PBE gives indium scandium oxide (InSc3O6) (R3, #146) an average electron effective mass of 0.59 m_0.

PBE gives lead niobium oxide (PbNb2O6) (R3, #146) (ε_biax = +1% in the (0001) plane) (remark: doubtful) an average electron effective mass of 4.05 m_0.

PBEsol predicts that SrAg2O2 (I41/amd) has an average electron effective mass of 0.97 m_0.

MS2 predicts that Cd6ZnSeTe6 (Cm, #8) has an average electron effective mass of 0.08 m_0.

PBEsol predicts that lead lanthanum scandium oxide (PbLaScO4) (I4mm, #107) has an average electron effective mass of 0.49 m_0.

r²SCAN gives MgCdSnGeO6 (R3) (+2% uniaxial strain along [1-100]) an average electron effective mass of 0.25 m_0.

rev-vdW-DF2 predicts that hexagonal BN (ε_biax = +1.5% in the (0001) plane) has an average electron effective mass of 0.52 m_0.

PBEsol predicts that NaNbN2 (R-3m) (+3% biaxial strain in the (0001) plane, other dimensions held) has an average electron effective mass of 0.73 m_0.